Computed values

## HgSr2AsP [Cmc2_1]
r2SCAN+rVV10 results
nearest neighbours (Hg–P): 2.62 Å
nearest neighbours (Hg–As): 2.84 Å
nearest neighbours (Sr–P): 2.99 Å

## GaRh6Ti5 [Immm]
r²SCAN results
nearest neighbours (Rh–Ga): 2.60 Å
nearest neighbours (Ti–Rh): 2.63 Å